When zinc blende BeS in F-43m (under uniaxial strain of -1% in the [001] direction) is calculated with PBEsol (remark: without LO-TO splitting), the top optical phonon is 582 cm⁻¹.

When RaSrF2 in R-3m is calculated with PET-MAD-S 1.6 (machine-learned potential), the lowest optical phonon at the zone centre (negative if imaginary) is 68.36 cm⁻¹.

We ran r2SCAN on BiIn4Sb3 in I4mm (remark: doubtful: it relaxed to a cell whose proportions differ from the given one's by over 8%) and found that its theoretical band gap is 0.00 eV.

When HgZnBe2S4 in P-42m is calculated with PBEsol (remark: without LO-TO splitting), the top optical phonon is 539 cm⁻¹.

When Fe4Pd5 in I4/mmm is calculated with PBEsol (remark: doubtful: the cell is unstable against strain in DFT), the elastic constant C11 is 167.2 GPa, the elastic constant C12 is 251.6 GPa, the elastic constant C13 is 169.8 GPa, the elastic constant C33 is 228.2 GPa and the elastic constant C44 is 77.42 GPa.

We ran PBEsol on CaSWO6 in P3 (remark: doubtful) and found that its hole mass (harmonic mean over directions) is 9.166 m_e.

When L12 Ir3Zr in Pm-3m is calculated with PBEsol, the lowest optical phonon at the zone centre (negative if imaginary) is 142.5 cm⁻¹.

We ran PBEsol on Al4PAs2Sb in I-4 (remark: doubtful) and found that its mean electronic relative permittivity is 10.04 and its long-wavelength refractive index (mean over directions) is 3.169.

When Au2ScMg in Fm-3m is calculated with LDA, the volume is 17.5 Å³ per atom.

We ran HSE06 on CdScTlF6 in P312 (lattice parameters set to CsScCdF6 values) and found that its theoretical band gap is 6.38 eV.

We ran PBEsol on ZnBaO2 in R-3m (at 2 GPa) and found that its lattice constant a is 4.001 Å, its lattice constant c is 18.11 Å, its density is 4.655 g/cm³, its mean distance to the nearest neighbour is 1.967 Å, its shortest distance from O to its first shell of neighbours is 1.743 Å and its longest distance from O to its first shell of neighbours is 1.743 Å.

We ran N12 on NbO in Pm-3m (+0.5% uniaxial strain along [111]) and found that its lowest optical phonon at the zone centre (negative if imaginary) is 184.2 cm⁻¹.

When Ga2Rh3Mo in P4/mmm is calculated with PBEsol, the energy of formation is -0.53 eV per atom.

When K2SCl4 in I4/mmm is calculated with PBEsol (remark: doubtful), the hole mass (harmonic mean over directions) is 5.631 m_e.

When La3AsO6 in R-3 is calculated with SevenNet-l3i5 (machine-learned potential), the energy of formation is -2.77 eV per atom.

When InNi2Mg in P4/mmm is calculated with SOGGA, the volume is 14.1 Å³ per atom.